Compound & Symmetry & System & Functional & Remark & Result \\
\hline
Ag5In4 & P-1 & (001) surface, 8.8 Å film & DFT (PBEsol) & - & workfunction 4.18 eV \\
cubic Mg2Ge & - & Zr on the Mg site (Zr_Mg), on 1 of 16 sublattice sites & DFT (r2SCAN) & - & cell length a 6.379 Å; mean distance between the dopant and its 4 nearest neighbours 2.753 Å; relative variation of the volume per atom 0.616 % \\
NiO2F & C2221 & (110) surface, 4.0 Å thick film & DFT (r2SCAN) & - & average DOS within approximately ±0.2 eV of the Fermi level 0.279 states/eV per atom; spin polarisation of the electronic states near the Fermi level 100 %; largest single-site spin moment (m_max) 1.404 μB \\
Mg2FeTaO6 & R3 & Cl on the O site (Cl_O) (site 1 of 2), 2.38% Cl-doped & DFT (PBEsol) & not the ground state; doubtful: the cell isn't fully relaxed & calculated largest eigenvalue gap in the neighborhood of the Fermi level 0.867 eV; calculated highest occupied to lowest unoccupied eigenvalue gap 0.000 eV \\
Ca2Rh3AlSi4 & P-4m2 & neutral Rh vacancy (5-fold site), 30-atom cell, from the pure elements & DFT (r2SCAN) & - & formation energy 2.26 eV \\
BiRhBr6 & C2 & 2D sheet, 2-layer & r²SCAN+D3(BJ) & doubtful & harmonic mean of the directional hole effective masses 3.366 m₀ \\
Sr2MnPt3Si4 & P-4m2 & - & DFT (PBEsol) & - & elastic stiffness coefficient c13 94.85 GPa; elastic stiffness coefficient c33 164.3 GPa; elastic stiffness coefficient c44 65.35 GPa; largest single-site spin moment (m_max) 2.693 μB; ν (Hill average) 0.312 \\
ZrTiGe2Te2 & P4mm & neutral Zr-on-Ti antisite, 24-atom cell, from the pure elements & vdW-DF3-opt2 & - & formation energy -0.68 eV \\
IrPTe & P21/c & (001) surface, 12.1 Å thick film & DFT-LDA & doubtful: it includes the strain energy of another functional's geometry & γ_surf 1.22 J m-2 \\
CdCl2 & R-3m & 2D sheet, 2-layer & SevenNet-l3i5+D3(BJ) (machine-learned potential) & - & energy of cleavage 0.20 J m-2 \\
Fr2Zn2Te3 & C2/m & - & DFT (PBEsol) & - & bulk modulus B_0 17 GPa \\
NaLiCuF6 & P312 & (11-20) surface, 7.5 Å thick film & DFT (r2SCAN) & - & γ_surf 0.51 J m-2 \\
Mg2Zn2Al & P4/mbm & (100) surface, 9.9 Å thick film & N12 & - & average DOS within approximately ±0.2 eV of the Fermi level 0.425 states/eV per atom \\
Y3Rh2AuZn3 & P31m & - & v2-sregTM & - & average DOS within approximately ±0.4 eV of the Fermi level 0.586 states/eV per atom \\
YP5 & P21/m & Ca on the Y site (Ca_Y), on 1 of 6 sublattice sites & MACE-MPA-0 (machine-learned potential) & - & energy of substitution 1.09 eV \\
Sr2Ag5Zn5 & Pmmm & Ba on the Sr site (Ba_Sr) (next to 10 Ag and 8 Zn), on 1 of 4 sublattice sites & N12 & - & average DOS within approximately ±0.4 eV of the Fermi level 0.442 states/eV per atom \\
LaTiAlGe2 & I-4m2 & W on the Ti site (W_Ti), on 1 of 5 sublattice sites & SevenNet-0 (machine-learned potential) & - & energy of substitution 1.40 eV \\
hexagonal Mn3Ge & P63/mmc & Be substituting for Ge, 1 in 6 & HSE12s & - & average DOS within approximately ±0.4 eV of the Fermi level 0.477 states/eV per atom; spin polarisation of the electronic states near the Fermi level -53.77 %; cell spin magnetic moment 74.17 μB; largest single-site spin moment (m_max) 4.228 μB \\
Nb2WS5Se & Cm & neutral W vacancy (V_W), vs. pure elements, 36 atoms/cell & DFT (r2SCAN) & doubtful: it includes the strain energy of another functional's geometry & formation energy 5.36 eV \\
NbPt2Pd6 & C2/m & (001) surface, 5.9 Å thick film & SCAN+rVV10 & - & workfunction 5.12 eV \\
ordered Ta0.5Nb0.5W0.5Mo0.5 & - & (110) thin film, around 9 angstroms thick, outermost molybdenum swapped out for ruthenium & DFT (PBEsol) & - & average DOS within approximately ±0.2 eV of the Fermi level 0.822 states/eV per atom \\
Ni3Sb & I4/mmm & (100) surface, 3.7 Å thick film & DFT-LDA & - & average DOS within approximately ±0.2 eV of the Fermi level 1.292 states/eV per atom \\
V11Cr & Cmmm & (010) surface, 12.5 Å film & DFT-LDA & - & calculated bandgap energy 0.00 eV \\
LaBiO3 & P21/c & - & DFT (PBEsol) & - & elastic Debye temperature θ_D 246.9 K \\
YCoGa & P31m & Al on the Ga site (Al_Ga), on 1 of 9 sublattice sites & r²SCAN+SOC & doubtful: the cells may differ in a second way, such as a distortion that only some of them made, so their differences needn't come from the stated change & average DOS within approximately ±0.4 eV of the Fermi level 0.763 states/eV per atom \\
Au2Ga5 & - & (001) thin film, slab thickness of about 10 Å, indexed in the ordered cell, Au atoms nearest the surface replaced with Ag & DFT (r2SCAN) & - & average DOS within approximately ±0.2 eV of the Fermi level 0.317 states/eV per atom \\
Pt9Pd2Au & P4/mmm & - & DFT (r2SCAN) & - & cell length a 3.953 Å; lattice parameter c 11.80 Å \\
Ti2TaMo6 & C2/m & - & PET-MAD-S 1.6 (machine-learned potential) & - & bulk modulus B_0 169 GPa \\
LuBiO3 & R3c & - & HISS & - & calculated min. direct gap 5.163 eV \\
ordered Mg0.5Zn0.5Zr2 & P4/mmm & (110) surface, 6.6 Å thick film & DFT (r2SCAN) & - & workfunction 3.79 eV \\
Se2S & P21 & Cl substituting for Se (site 2 of 2), 1 in 24 & r²SCAN+D3(BJ) & - & cell spin magnetic moment 1 μB; largest single-site spin moment (m_max) 0.310 μB \\
V6RhNi & Pm-3 & - & MS-B86bl & - & volume per atom 13.0 Å³ per atom \\